Relaxed structures from a DFT study of these cases:
- C on O's site with added H near the interface of amorphous Al2O3 on amorphous InGaZnO4
- C on O's site near the interface of amorphous Al2O3 on amorphous InGaZnO4

They can include metastable forms and reference structures, such as a clean host or a free molecule. Learned potentials proposed many of the starting structures, and made any amorphous part.

A periodic cell (Al52Ga20In20O158Zn20), relaxed in r2SCAN:
270
Lattice="11 0 0 0 11 0 0 0 25.6374" pbc="T T T"
O 7.566 9.455 0.191
O 0.278 9.888 0.204
Ga 8.264 3.714 0.288
In 2.548 3.876 0.483
Zn 3.548 0.528 0.734
O 5.658 7.161 0.661
Zn 7.064 0.242 0.831
Ga 5.638 5.236 1.011
In 9.402 9.051 1.042
O 8.952 5.275 1.066
In 10.91 6.099 1.072
In 3.505 7.467 1.105
O 1.347 7.67 1.145
O 5.776 3.166 1.162
O 3.793 5.331 1.319
O 9.043 2.624 1.57
O 3.26 9.807 1.585
O 0.348 0.912 1.741
Zn 10.932 2.829 1.651
O 3.062 2.183 1.754
Zn 1.398 9.608 1.856
O 0.955 4.401 2.082
O 8.651 10.635 2.338
O 5.715 0.246 2.372
O 9.715 7.456 2.462
Ga 5.564 2.087 2.584
O 6.364 5.469 2.745
Zn 8.462 5.79 2.911
Ga 10.244 0.241 3.06
O 4.136 7.707 3.079
Zn 8.693 2.835 3.434
O 0.273 9.643 3.46
In 4.106 9.873 3.507
Ga 2.704 2.009 3.557
O 6.994 2.119 3.782
Ga 1.515 4.835 3.761
Zn 4.905 4.683 3.858
In 6.081 7.375 3.853
O 4.466 2.627 4.012
O 1.091 6.598 3.985
Ga 10.719 7.845 3.976
In 7.213 10.956 4.123
O 2.724 0.335 4.222
O 9.419 4.412 4.311
O 9.97 1.476 4.387
O 1.498 3.071 4.549
O 3.164 5.066 4.592
O 5.853 9.397 4.562
O 7.945 6.857 4.659
Zn 3.027 7.036 4.656
Zn 1.473 10.025 5.002
O 2.961 8.852 5.291
O 8.704 10.026 5.263
O 6.142 4.309 5.353
Zn 10.666 3.256 5.46
Ga 5.75 2.489 5.562
O 5.047 6.866 5.613
O 10.528 8.001 5.769
In 8.129 5.01 5.857
O 6.667 0.977 5.996
In 9.68 0.501 6.332
In 8.466 8.222 6.346
In 2.626 3.855 6.481
In 4.643 8.629 6.611
O 0.616 10.604 6.628
O 4.375 2.66 6.841
O 0.601 4.529 6.785
Zn 10.971 6.36 6.807
Zn 5.419 5.405 6.857
O 9.859 2.459 7.09
Zn 2.402 0.506 7.183
O 8.991 6.356 7.3
O 4.24 10.664 7.326
O 3.557 5.344 7.541
O 6.751 8.781 7.472
O 7.41 4.092 7.583
In 6.402 10.886 7.746
O 2.044 2.273 7.947
O 1.21 7.369 7.886
Ga 0.723 9.104 7.857
O 8.46 0.376 8.084
In 8.101 2.479 8.584
In 0.188 3.282 8.614
O 4.194 8.235 8.649
Ga 4.291 2.275 8.682
O 5.956 5.954 8.749
O 10.028 9.111 8.69
O 1.954 10.133 8.796
O 6.075 1.719 8.909
Zn 8.061 5.488 8.872
Ga 3.841 9.992 9.129
Ga 4.242 5.452 9.219
Zn 1.505 6.524 9.543
In 6.123 7.928 9.565
O 9.348 4.015 9.72
O 3.634 0.834 9.761
O 5.749 10.036 9.835
In 9.601 10.919 9.789
Zn 1.626 0.805 9.89
O 10.873 1.533 9.882
O 4.037 3.691 9.888
O 1.189 4.48 10.133
O 8.086 7.087 10.135
Ga 9.653 8.034 10.19
O 3.2 6.407 10.389
O 8.136 1.298 10.563
Zn 6.303 0.701 10.653
O 10.956 6.91 10.678
Ga 2.62 3.825 11.129
O 9.549 9.503 11.343
In 10.419 5.095 11.423
O 5.702 6.944 11.508
O 1.333 10.605 11.547
Zn 3.736 0.796 11.748
O 2.716 10.044 11.703
O 2.338 2.125 11.83
In 9.156 2.394 11.868
Zn 7.471 6.365 12.002
Ga 4 6.55 12.026
O 5.451 1.194 12.281
O 10.822 3.328 12.441
O 8.365 4.634 12.402
O 3.352 4.834 12.509
O 10.333 0.731 12.915
Ga 10.482 9.785 12.906
Ga 1.124 1.328 12.997
O 8.151 7.618 13.284
O 0.308 5.577 13.434
O 3.604 7.712 13.363
O 0.748 8.46 13.393
Ga 2.486 9.241 13.414
Ga 6.171 1.835 13.77
O 8.022 2.112 13.755
O 6.046 3.692 13.906
Al 7.852 4.103 14.041
Zn 4.205 4.187 14.026
Ga 6.957 8.572 14.106
O 1.743 10.903 14.065
Al 0.084 3.983 14.153
O 6.481 10.273 14.258
O 1.074 2.524 14.38
Al 0.64 6.981 14.368
O 9.556 9.9 14.541
O 9.46 3.845 14.942
In 9.435 0.973 14.96
O 7.472 5.546 15.099
O 3.216 9.267 15.211
O 4.218 5.755 15.343
Al 3.755 7.556 15.262
O 2.039 6.751 15.396
O 5.804 7.662 15.393
O 5.471 1.48 15.498
O 10.317 7.205 15.518
O 3.245 3.472 15.716
Al 2.072 10.483 15.788
Al 6.291 10.94 15.847
Al 5.88 5.809 15.921
Al 8.764 6.463 15.946
Al 9.949 8.917 15.929
O 0.786 4.312 16.007
Al 1.444 2.548 16.119
Al 2.479 5.138 16.051
O 8.281 8.217 16.332
O 7.947 0.321 16.375
O 2.36 1.085 16.391
O 0.501 9.714 16.406
O 10.596 1.922 16.529
Al 4.698 2.773 16.507
Al 9.78 3.584 16.738
O 5.78 4.159 16.799
O 5.603 9.754 16.929
Al 6.631 8.236 17.036
O 8.979 5.205 17.22
O 8.092 2.863 17.302
O 3.929 7.657 17.305
O 6.681 6.405 17.482
Al 7.313 4.418 17.653
O 2.75 10.186 17.708
O 2.522 5.271 17.813
Al 7.943 1.218 17.893
Al 4.195 9.292 17.866
O 4.317 2.015 18.015
O 1.59 2.658 18.076
Al 0.983 9.612 18.135
Al 2.664 1.098 18.218
Al 2.761 6.899 18.397
O 10.36 3.553 18.516
O 1.399 7.968 18.576
O 6.505 0.579 18.685
Al 10.935 1.835 18.702
Al 1.195 4.358 18.675
O 10.241 9.136 18.678
O 0.926 0.263 18.848
O 9.373 0.878 18.847
O 6.866 8.527 18.79
O 0.157 5.783 18.925
Al 7.262 6.803 19.239
Al 9.499 5.077 19.265
Al 10.727 7.472 19.336
O 7.519 4.757 19.378
O 8.992 6.85 19.421
Al 5.14 1.529 19.534
O 4.581 9.331 19.648
Al 9.491 10.343 19.725
Al 6.404 9.98 19.838
O 3.365 0.891 19.93
O 3.493 6.737 19.987
O 1.926 4.269 20.36
O 5.977 6.394 20.396
O 0.495 1.947 20.475
O 6.023 2.803 20.488
O 8.002 10.248 20.572
Al 1.006 0.222 20.763
Al 6.181 4.619 20.816
Al 4.875 7.768 20.787
O 5.577 0.346 20.91
O 2.08 9.763 20.854
O 9.822 4.683 20.969
Al 3.778 10.458 20.991
Al 2.989 5.485 21.113
O 0.148 7.475 21.053
O 10.47 10.412 21.133
Al 1.349 3.023 21.501
O 6.234 8.786 21.475
O 4.411 4.561 21.648
Al 1.688 8.187 21.812
Al 6.616 1.641 21.856
Al 0.092 5.778 21.866
O 3.636 8.271 22.029
O 1.867 6.289 22.203
Al 7.606 9.629 22.183
O 8.279 2.319 22.251
O 7.211 4.844 22.314
Al 8.889 4.181 22.404
O 2.731 2.453 22.498
O 1.038 0.485 22.566
O 0.489 3.991 22.657
O 3.889 10.929 22.791
Al 4.171 3.365 22.934
Al 10.633 10.25 22.911
O 9.078 9.067 22.997
O 6.99 0.098 23.051
O 5.625 2.388 23.146
O 9.775 5.926 23.091
Al 2.505 0.867 23.347
O 0.797 8.876 23.286
O 5.017 6.411 23.578
Al 6.575 5.739 23.713
Al 4.137 7.881 23.663
Al 9.258 7.447 23.758
Al 5.357 10.802 23.804
Al 8.699 1.696 23.878
O 10.006 0.524 24.19
O 9.324 3.518 24.188
O 7.563 7.146 24.198
Al 0.104 3.902 24.337
O 5.35 9.089 24.257
O 4.047 3.441 24.692
O 2.811 8.002 24.776
O 2.163 0.559 25.001
Al 5.696 2.576 25.041
Al 1.039 8.374 25.019
O 6.669 4.575 25.084
O 7.498 1.936 25.179
O 1.001 5.138 25.169
O 10.268 7.641 25.194
Al 6.538 8.197 25.224
O 5.184 0.785 25.265
O 0.588 2.558 25.361
Al 0.447 0.718 25.519
